ZrTaNb₄N₆ (zirconium tantalum niobium nitride) in P3m1 by rSCAN → density of states within about 0.4 eV of the Fermi energy 0.439 states/eV per atom
SnSi₁₁ (tin silicide) in P3m1, biaxial ε∥ = -1.5%, (0001) plane by rSCAN → density of states within about 0.4 eV of the Fermi energy 0.066 states/eV per atom
Ti₈CN₃ in C222, external pressure of 4 GPa by r²SCAN+rVV10 → density of states within about 0.4 eV of the Fermi energy 0.449 states/eV per atom
C14 ScFe2 in P63/mmc, -2% biaxial strain in the (10-10) plane by PBE → density of states within about 0.4 eV of the Fermi energy 0.937 states/eV per atom, near-EF spin polarization 3.65 %, maximum atom-resolved spin moment 1.449 μ_B
ordered PdGe₀.₃₇₅Si₀.₆₂₅ in Cm by PBEsol → density of states within about 0.4 eV of the Fermi energy 0.268 states/eV per atom
WMoSe2Te2 in P21/m, +2.25% uniaxial strain along [100] by PBE+D3(BJ) → density of states within about 0.4 eV of the Fermi energy 0.337 states/eV per atom, E_strained − E_unstrained 4.946 meV atom⁻¹, axial stress under uniaxial loading (tensile positive) 2.996 GPa
MnB₄ (manganese boride) in Immm, ferromagnetic configuration by PBEsol → density of states within about 0.4 eV of the Fermi energy 0.188 states/eV per atom, near-EF spin polarization -4.40 %, maximum atom-resolved spin moment 0.516 μ_B
MoTiSSe₃ in P3m1, (0001) in-plane biaxial strain of -3%, no out-of-plane cell relaxation by GFN1-xTB (tight binding) (remark: doubtful: it relaxed to a cell whose proportions differ from the given one's by over 8%) → density of states within about 0.4 eV of the Fermi energy 0.443 states/eV per atom, E_strained − E_unstrained 16.41 meV atom⁻¹, avg. in-plane stress (+ = tension) -5.054 GPa
Al₄HfTaC₅ (aluminum hafnium tantalum carbide) in R3m by revTPSS → density of states within about 0.4 eV of the Fermi energy 0.179 states/eV per atom
Ta2Re2S7Se in P3m1 by PBE → density of states within about 0.4 eV of the Fermi energy 0.707 states/eV per atom, maximum atom-resolved spin moment 0.000 μ_B
TiHfCN in Pm, +1.6% uniaxial strain along [001] by LDA → density of states within about 0.4 eV of the Fermi energy 0.306 states/eV per atom
Hf3Zr2TiN6 in C2/m, +3.6% uniaxial strain along [001] by PBEsol+SOC → density of states within about 0.4 eV of the Fermi energy 0.324 states/eV per atom